Crystal	Case	Method	Result
CO adsorbed on silicon-terminated RhSi(011) with the MnP structure (lattice axes b < a < c) and a precoverage of 6.3 Cl per nm²	1.58 nm² cell	rev-vdW-DF2	shortest bond from adsorbate C to surface Rh 1.95 Å; C-O bond length within the adsorbate 1.16 Å
Rh(MeCp)(chd) adsorbed on Rh(111) precovered with 1.3 (MeCp) per nm²	1.57 nm² cell, chd: 1,3-cyclohexadiene	rev-vdW-DF2	shortest bond from adsorbate C to surface Rh 2.32 Å; longest Rh-C bond length within the adsorbate 2.37 Å; longest C-C bond length within the adsorbate 1.54 Å